First-principles data

formula & symmetry & case & theory & result & measured \\
\hline
ZrNa₂S₃ & C2/m & - & derived from AMSET without the carriers' screening of phonons (r²SCAN's bands fitted to HSE06's, with spin-orbit coupling), and from the phonons' Boltzmann equation (r²SCAN+rVV10) & ZT_max (n-type, T = 600 K, κph scaled from 300 K) 0.173 & - \\
C15 Al₂La & - & - & r2SCAN meta-GGA & bulk modulus B0 70 GPa & bulk modulus 69 GPa \\
γ-MoC & P-6m2 & - & G0W0@r²SCAN & inelastic lifetime τ of 2 eV electrons in the G0W0 approximation 12.6 fs; single-shot GW inelastic MFP of excited electrons at 2 eV 8.4 nm; single-shot GW inelastic MFP of excited electrons at 5 eV 1.6 nm; G0W0 hole lifetime at 2 eV 11.4 fs; hole IMFP at 2 eV (G0W0) 4.4 nm & - \\
Zn₂Ag₁₀Ca(1 3 1) slab & Fmmm & - & r2SCAN meta-GGA & E_surf 1.0 J/m2 & - \\
gahnite (Al₂ZnO₄) & - & - & strained cells' levels (r²SCAN, without spin-orbit coupling) & electron DP constant 8.2 eV & - \\
SrGaGe & P63/mmc & - & r2SCAN meta-GGA & atomic volume 25 Å³/atom & - \\
HfCa₂O₄(1 0 0) slab & P4₂/ncm & - & r2SCAN meta-GGA & ionisation energy 6.0 eV & - \\
TbDy2Pd & Pnma & (010) surface & r2SCAN meta-GGA & E_surf 1.1 J/m2 & - \\
Ba₂N(0001) slab & R3̄m & - & r²SCAN+rVV10 & work function φ 3.2 eV & - \\
Sc3In2Te6 & C2/m & - & r²SCAN+rVV10 & net magnetic moment μ 0.0 Bohr magnetons per atom & - \\
MoYO₃ & Pnma & - & Boltzmann equation in r²SCAN+U+rVV10 & κC/(κP + κC) at room temperature (r2SCAN+U phonon BTE) 27.00 %; mean relative phonon linewidth at room temperature (BTE, r2SCAN+U) 5.20 % & - \\
GaTi₃O & Cmcm & - & r²SCAN+rVV10 & net magnetic moment μ 0.0 Bohr magnetons per atom & - \\